We ran r2SCAN ΔSCF on B on Mg's site next to N on O's site in MgO (space group Fm-3m) (charge 0, atom: Mg with 5 O at 2.02 to 2.17 Å, 1 N at 2.12 Å and 1 B at 2.35 Å, 2.1 Å from the defect) (remark: such values missed their lab check, which had only other elements; the frozen core may make Mg's shifts 10 to 20% too large) and found that its Mg 2p core-level shift (CLS) referenced to the ideal bulk crystal is -0.07 eV, its Mg 2p BE shift due to initial-state effects, relative to the perfect lattice is 0.03 eV and its final-state contribution to the Mg 2p core-level shift relative to the perfect crystal is -0.10 eV.